DFT results

We ran DFT-r2SCAN on ReO3-type HfCaF6 and found that its calculated band gap is 8.25 eV. When ScAuBaTe2Se [#63] is calculated with DFT-HSE06, the calculated band gap is 1.04 eV. When CaLiPO4 [#159] is calculated with DFT-r2SCAN, the calculated band gap is 5.79 eV. We ran DFT-HSE06 on CuInZrS3 (copper indium zirconium sulfide) [#63] and found that its calculated band gap is 1.14 eV. When BaLi2GeTeSe3 [#8] is calculated with DFT-HSE06, the calculated band gap is 1.79 eV. When CaCuBi [F-43m] is calculated with DFT-HSE06, the calculated band gap is 0.16 eV. When Li2BaMg(PO4)2 [P-3] is calculated with DFT-HSE06, the calculated band gap is 7.88 eV. We ran DFT-r2SCAN on Zr3AlCN [P-3m1] and found that its calculated band gap is 0.00 eV. When PtLa4PSe2 [#10] is calculated with r2SCAN+rVV10, the calculated band gap is 0.00 eV. We ran DFT-HSE06 on Cu2InVS4 (copper indium vanadium sulfide) [#40] and found that its calculated band gap is 2.07 eV. We ran DFT-r2SCAN on the Mg-Rh-Al compound MgRhAl3 [#62] and found that its calculated band gap is 0.00 eV. We ran DFT-r2SCAN on Nb6InSi (niobium indium silicide) [#200] and found that its calculated band gap is 0.00 eV. We ran DFT-HSE06 on C5H7CdCl2N3O3 [#2] and found that its calculated band gap is 3.23 eV. When YGeF7 [#4] is calculated with DFT-HSE06, the calculated band gap is 8.60 eV. When BaZrB2O6 [#167] is calculated with GW (G₀W₀@r2SCAN), the calculated band gap is 7.15 eV. When K3NpO4(OH)2·2H2O [#14] is calculated with DFT-HSE06, the calculated band gap is 3.71 eV. When CsLaGeSe4 [P21] is calculated with DFT-HSE06, the calculated band gap is 2.57 eV. When NiSeO4 [#15] is calculated with DFT-HSE06, the calculated band gap is 4.10 eV. When K3HgO (potassium mercury oxide) [#11] is calculated with DFT-HSE06, the calculated band gap is 0.00 eV. When Sr2PdPt3As4 [P-4m2] is calculated with DFT-HSE06, the calculated band gap is 0.00 eV. When C30H30N2O16Tm2 [P-1] is calculated with r2SCAN+rVV10 (remark: 4f levels left out), the calculated band gap is 3.49 eV. We ran DFT-HSE06 on Ba2CrN3 [Cmce] and found that its calculated band gap is 1.08 eV. We ran DFT-HSE06 on WMo2S6 (tungsten molybdenum sulfide) [#156] and found that its calculated band gap is 1.47 eV. We ran GW (G₀W₀@r2SCAN) on Ba3MgTa2O9 [P-3m1] and found that its calculated band gap is 5.44 eV.